Calculated properties

Task: estimate the DFT (r2SCAN) result for MgNb2O6 (magnesium metaniobate) (Pbcn).
Answer: theoretical density 4.98 g/cc, signed distance to the hull of all other phases (positive above) -57 meV per atom and atomisation energy per atom 6.51 eV atom⁻¹
Experiment gives MgNb2O6 (Pbcn) a density of 4.99 g/cm³ (magnocolumbite).

Q: What does DFT (r2SCAN) give for MgAl5 (P63/mmc)?
A: The theoretical density is 2.61 g/cc, the signed distance to the hull of all other phases (positive above) is 39 meV per atom, the atomisation energy per atom is 3.25 eV atom⁻¹ and the density of states at the Fermi energy is 0.34 per eV per atom.

Task: estimate the r2SCAN+rVV10 result for Ba8AgP5 (I-4) (temperature: 300).
Answer: max. principal κ_L (300 K, BTE, r2SCAN) 1.15 W m⁻¹ K⁻¹, isotopically pure average lattice thermal conductivity at 300 K (r2SCAN, BTE) 1.12 W m⁻¹ K⁻¹, 4-phonon to total scattering rate ratio for heat-carrying modes (phonon BTE, r2SCAN, 300 K) 8.0 %, r2SCAN BTE mean free path Λ_50 at 50% thermal conductivity accumulation at 300 K 29.4 nm, aa component of the lattice thermal conductivity tensor at 300 K (BTE with r2SCAN force constants) 1.10 W m⁻¹ K⁻¹ and κ_lat,b (300 K, BTE, r2SCAN) 1.10 W m⁻¹ K⁻¹

Task: estimate the r2SCAN, from the optical spectrum result for Ba10Au5Al (Fmm2).
Answer: Drude plasma frequency 1.44 eV

Task: estimate the r2SCANh result for alpha-bismuth iron oxide.
Answer: calculated minimum direct band gap 3.27 eV, calculated energy gap including spin-orbit interaction 3.11 eV, theoretical density 8.37 g/cc and signed distance to the hull of all other phases (positive above) 10 meV per atom
Experiment gives it a density of 8.33 g/cm³ (rhombohedral R3c, powder, X-ray density, XRD Rietveld).

Q: What does DFT (r2SCAN) give for Hf2V3Si (R-3m)?
A: The net spin moment is 0.00 μB per atom.

Task: estimate the r2SCAN+rVV10 result for Ba2GeP2N6 (C222_1).
Answer: bulk modulus B_0 124 GPa

Q: What does r2SCAN+rVV10 give for InSn4Sb7 (P3m1)?
A: The width of the photon-energy interval showing hyperbolic behaviour is 0.00 eV, the C* is 4, the L* is 76, the CIE a* is -2, the b* value is -3 and the minimum plasma frequency over polarization directions is 0.51 eV.

Task: estimate the DFT (r2SCAN) result for OsGa2 (I4/mmm).
Answer: shear modulus 137 GPa and elastic modulus 337 GPa

Task: estimate the DFT (r2SCAN) result for GaAl4N5 (R3m) (temperature: 300, grain: 20).
Answer: max. principal κ_L (300 K, BTE, r2SCAN) 168.05 W m⁻¹ K⁻¹, isotopically pure average lattice thermal conductivity at 300 K (r2SCAN, BTE) 137.38 W m⁻¹ K⁻¹, 4-phonon to total scattering rate ratio for heat-carrying modes (phonon BTE, r2SCAN, 300 K) 2.0 %, r2SCAN BTE mean free path Λ_50 at 50% thermal conductivity accumulation at 300 K 129.9 nm, aa component of the lattice thermal conductivity tensor at 300 K (BTE with r2SCAN force constants) 168.05 W m⁻¹ K⁻¹ and κ_lat,b (300 K, BTE, r2SCAN) 168.05 W m⁻¹ K⁻¹

Task: estimate the r2SCAN+rVV10 result for MgCd2As2 (I41/acd).
Answer: theoretical density 5.36 g/cc, signed distance to the hull of all other phases (positive above) 3 meV per atom and atomisation energy per atom 2.48 eV atom⁻¹

Q: What does rev-vdW-DF2 give for SnB2O3F2 (P31m)?
A: The ΔH_f is -2.47 eV atom⁻¹.

Task: estimate the DFT (r2SCAN) result for Ir2Ga3 (Pbcn).
Answer: net spin moment 0.00 μB per atom

Task: estimate the DFT (r2SCAN) result for NpNbO5 (C2/m).
Answer: ΔH_f -3.06 eV atom⁻¹

Task: estimate the hybrid DFT (HSE06) result for MgPd3O6 (Cmmm).
Answer: calculated minimum direct band gap 1.39 eV, theoretical density 6.78 g/cc and signed distance to the hull of all other phases (positive above) 25 meV per atom

Q: What does r2SCAN+rVV10 give for PtSnS4 (P2/m)?
A: The shear modulus is 28 GPa and the elastic modulus is 68 GPa.